* ordered Ga0.875Al0.125As0.25Sb0.75 in Pm: PET-MAD-S 1.6 (machine-learned potential) average volume per atom 27.4 Å^3/atom